Computed values

1. V lattice-matched in-plane to an Hf(0001) substrate: GGA-PBEsol (remark: the same calculation in r2SCAN+rVV10 missed its lab check on wetting) energy per atom to add monolayer 1 from the unstrained bulk metal (negative if it wets) 0.95 eV, energy per atom to add monolayer 2 from the unstrained bulk metal 0.30 eV, energy per atom to add monolayer 3 from the unstrained bulk metal 0.55 eV, change in surface energy from the first monolayer, against the bulk metal 1.76 J/m², energy per atom to bury the first monolayer under the substrate's top layer -0.22 eV
2. N-decorated O vacancy near the interface of amorphous HfO2 on amorphous InGa3Zn2O8, 0.1 Å into the amorphous HfO2 from interface 2: HSE (remark: one site in one model) net spin moment (charge state +2) 1 μB, length of the N atom's shortest bond, to O (charge state +2) 1.323 Å, intrinsic atomic orbital (IAO) charge of the N atom (charge state +2) -0.49 e, largest Hirshfeld spin of one atom, on N (charge state +2) 0.48 μB
3. amorphous In-Ga mixed oxide with a molar In-to-Ga ratio of 1:1, Ga atom (bonded to 4 O; 3.82 Å from the defect) at an O vacancy (charge +2; the missing O was bonded to 3 In and 1 Ga; nearest metals In at 2.2 Å, Ga at 2.3 Å, In at 2.5 Å, In at 2.6 Å and Ga at 3.8 Å): LAK on r2SCAN geometries (remark: such values missed their lab check; a learned potential made the glass) quadrupole coupling C_Q of ⁷¹Ga -22.0 MHz
4. amorphous SiO2 (low density), one triplet O2 molecule, at one cell's lowest site, centred 3.15 Å from the nearest atom of the undisturbed glass, closest contact O to O 3.11 Å, at rest: r2SCAN+rVV10 (remark: the glass is a bond-switching model; the search can miss sites where the gas takes an electron or reacts) Bader charge of the molecule -0.01 e, share of the free molecule's spin that stays on it 1, bond length in the molecule 1.224 Å, largest displacement of an atom of the glass 0.03 Å, strain energy of the glass 0.00 eV
5. amorphous Al2O3 surface at a coverage of 7.2 OH per nm², C atom (bonded to 2 H, C and Ga; one of 3 alike) of intact adsorbed GaEt3, coverage 0.90 per nm²: HSE06 ΔSCF on r2SCAN+rVV10 geometries (remark: its lab check passed, but had no case like this; one small patch, and a learned potential made the glass; the surface is metastable, as it has a lower form) core-level C 1s binding energy (from the vacuum level of the adsorbate-free surface, calibrated to one measured line) 288.36 eV
6. 4H-SiC(0001) with a monolayer of OH (one on each top Si site), C atom (bonded to 3 H and Al; one of 2 alike) of intact adsorbed AlMe2Cl, coverage 1.02 per nm²: PBEsol ΔSCF on r2SCAN+rVV10 geometries (remark: its lab check passed, but had no case like this; an idealized termination) core-level C 1s binding energy (from the vacuum level of the adsorbate-free surface, calibrated to one measured line) 287.67 eV, core-level C 1s binding-energy shift (relative to the substrate's own line) -0.20 eV
7. polar orthorhombic (Pca21) HfO2 with Nd on 6.25% of the cation sites and compensating vacancies on 1.56% of the O sites, (001) film at -2% biaxial strain, one quasi-random Hf30Nd2O63 cell: r²SCAN (remark: not checked against measurements) mean static permittivity (at fixed strain) 20.9, static permittivity normal to the film (at fixed strain) 22.9, mean optical permittivity 4.70, static permittivity along the long axis a (at fixed strain) 18.4, static permittivity along b (at fixed strain) 21.5, static permittivity along the polar axis c (at fixed strain) 22.9
8. monoclinic CuAl (C2/m, no. 12), complex of one Al atom on an Cu site and one Cu vacancy, cell with β = 125°: r2SCAN + transition-state theory with r2SCAN vibrations (remark: this method missed its lab check on diffusion in compounds; a lower path may exist) log10 of the defect's own diffusion coefficient in cm²/s at 300 °C (along b) -15.8
9. substrate-free HfO2 film 8 cation layers thick, cut parallel to the (110) plane of the monoclinic P21/c crystal, with 1 × (3 O replaced by 2 N) on each face per 38 Å² cell: r2SCAN+rVV10 (remark: not checked against measurements; the k-mesh can miss a band edge) electron affinity (from the bulk band edge, mean of both faces) 1.71 eV
10. reaction Ru(C6H6)(chd)* → Ru(cyclo[CH2CHCHCHCHCH])(C6H6)* + H* on Ru(0001) precovered with 1.3 chd per nm², 1.59 nm² cell, chd: 1,3-cyclohexadiene: RPBE//rev-vdW-DF2 (remark: the search may have missed a lower arrangement of the layer) energy of the transition state less that on the clean surface, both relative to the gas 0.30 eV
11. amorphous In-Ga-Zn oxide (In:Ga:Zn = 3:1:1), O atom (bonded to 2 In and 2 Ga; 3.76 Å from the defect) at an O vacancy holding one H (charge +1; as H on metal; the missing O was bonded to 1 In and 3 Zn; nearest metals In at 2.0 Å, Zn at 2.1 Å, Zn at 2.2 Å, Zn at 2.7 Å and Zn at 3.2 Å): LAK on r2SCAN geometries (remark: such values missed their lab check; a learned potential made the glass) quadrupole coupling C_Q of ¹⁷O 3.42 MHz
12. amorphous mixed oxide of indium, gallium and zinc in the atomic proportions 2:2:1, Zn atom (neighbours O at 2.02, 2.15, 2.18, 2.19 and 2.29 Å; H at 1.76 Å; nearest metal Ga at 3.05 Å; 1.76 Å from the defect) at interstitial H (charge -1; as H on metal; nearest metals Zn at 1.8 Å, In at 1.8 Å, Ga at 2.5 Å, Ga at 3.1 Å and In at 3.2 Å): LAK ΔSCF on r2SCAN geometries (remark: not checked against measurements; a learned potential made the glass; usually not the lowest form at this charge; without the cell's charged background, about 0.2 eV higher per unit of positive charge) core-level Zn 2p binding-energy shift (relative to its element's mean in the defect-free film) -0.26 eV